Calculated properties

Q: What does r2SCAN give for Nb5Al (Cmmm)?
A: The bulk modulus is 167 GPa.